| Compound | Symmetry | System | Method | Remark | Isotropic ¹⁷⁷Hf hyperfine coupling a [MHz] | Axial ¹⁷⁷Hf hyperfine coupling b (A∥ = a + 2b) [MHz] |
|---|---|---|---|---|---|---|
| monoclinic HfO2 | P21/c | C on O's site next to Lu on Hf's site, charge 0, spin 1/2, on the O site with 3 Hf at a mean 2.08 Å, about C1 symmetry, nucleus: Hf with 7 O at 2.04 to 2.24 Å, 3.14 Å from the atom with the most spin | r2SCAN on HSE06 geometries | the isotropic part lacks core polarization | 24.7 | 1.58 |